Lu₄V₃ReO₁₄ (space group R3̄m, rhombohedral) | r2SCAN+U | density: 8.46 g cm⁻³
Gd₂Mg₂CuAg₃ (space group Pn3̄m, cubic) | DFT-PBE | density: 7.29 g cm⁻³ | signed distance to the hull of all other phases (positive above): 28 meV atom⁻¹ | crystal binding energy relative to isolated atoms: 2.94 eV atom⁻¹ | Fermi-level density of states: 0.89 per eV per atom